Task: estimate the GGA-PBEsol result for SrCuMnSe$_3$ [Cmcm].
Answer: energy of formation -0.8 eV/atom

Task: estimate the PET-OMat-S (machine-learned potential) result for MoNiCu$_2$ [P4mm].
Answer: energy of formation 0.1 eV/atom

Q: What does HSE give for ordered In$_{0.6}$Ga$_{0.4}$P [Imm2]?
A: The energy of formation is -0.4 eV/atom.

Q: What does vdW-DF-C09 give for Sr5Pb3O8 [Imm2] (remark: doubtful: it includes the strain energy of another functional's geometry)?
A: The energy of formation is -2.4 eV/atom.